Computed values

bare Ta(110) slab, surface Ta atom (bonded to H and 10 Ta; level with the adsorbate-free surface's top heavy atom; one of 2 alike) beside reacted MgCp2 (split into C10H8Mg (on Ta) and 2 × H (on Ta)), coverage 0.81 × 10¹⁴ cm⁻²
functional: RPBE ΔSCF on r2SCAN+rVV10 geometries
remark: its lab check passed, but had no case like this; other products may be lower
core-level Ta 4f7/2 binding energy (from the Fermi level, calibrated to one measured line): 21.91 eV
core-level Ta 4f7/2 binding-energy shift (relative to the substrate's own line): 0.35 eV